| crystal | space group | system | theory | remark | result |
|---|---|---|---|---|---|
| ScAlN2 | Pm | neutral N vacancy (site 1 of 8), 32-atom cell | DFT (r2SCAN) | - | average outward breathing displacement of the defect's nearest neighbours -0.001 Å; greatest distance moved by any host atom 0.139 Å |
| Ca-Mg-Ag compound CaMg5Ag2 | Immm | (1 0 0) surface plane, 9.0 Å thick layer | hybrid DFT (HSE06) | - | electron work function 3.16 eV |
| C2SbSc4Te | P-6m2 | - | DFT (r2SCAN) | - | DOS near E_F (about ±0.2 eV) 0.281 states/eV per atom |
| 4H-silver iodide | - | 2D form, N = 4 layers | HISS | - | ionization potential 6.71 eV |
| Ba-Mg-Ga compound BaMgGa3 | I-4m2 | (1 0 0) surface plane, 11.3 Å thick layer | HISS | - | DOS near E_F (about ±0.2 eV) 0.340 states/eV per atom |
| Hf3Ta4NbC8 (hafnium tantalum niobium carbide) | P2/m | Zr dopant on a Ta site (site 1 of 3), 1 out of 8 | r²SCAN+SOC | - | DOS near E_F (about ±0.4 eV) 0.254 states/eV per atom |
| KPtO6I | P312 | (11-20) surface, 7.8 Å film | DFT (r2SCAN) | - | surface energy 1.15 J/m2 |
| CrMnSb2O8 | Cmmm | neutral Cr-on-Sb antisite, 24-atom cell, from the pure elements | hybrid DFT (HSE06) | not the ground state; doubtful: it includes the strain energy of another functional's geometry | ΔE_f 0.31 eV |
| Cs5CuBi2 | R-3m | (10-10) surface, 9.3 Å film | DFT-PBEsol | - | calculated band gap 0.00 eV |
| At4Au2Zn | I-42m | (1 0 1) surface plane, 17.1 Å thick layer | TASK | - | electron affinity χ 3.61 eV |
| orthorhombic barium metasilicate | - | Se dopant on an O site (site 2 of 3), 1 out of 24 | DFT-PBEsol | - | ΔE_sub 3.65 eV |
| Sr-Rh-Ni-Ga compound SrRhNiGa2 | I-4m2 | (1 0 0) surface plane, 4.1 Å thick layer | vdW-DF3-opt2 | - | DOS near E_F (about ±0.2 eV) 0.666 states/eV per atom |
| CdInSbSe | - | slab model of the (11-20) surface, ~9 Å thick, indexed on the ordered crystal's axes, outermost Sb replaced by P | mTASK | - | electron affinity χ 3.39 eV |
| Fe-Pd-Cu compound FePd2Cu | I4/mmm | - | DFT-PBEsol | - | C12 139.5 GPa; C13 171.4 GPa; C33 239.7 GPa; C44 113.3 GPa; largest single-site spin moment (m_max) 3.209 μB; ν (Hill average) 0.326 |
| Bi2Sb4Se3Te6 | Cm | - | r²SCAN+D3(BJ) | - | mean spacing of neighbouring layers 10.19 Å |
| TiNiZnIn | F-43m | neutral Zn vacancy, 32-atom cell, from the pure elements | SevenNet-0 (machine-learned potential) | - | ΔE_f -0.26 eV |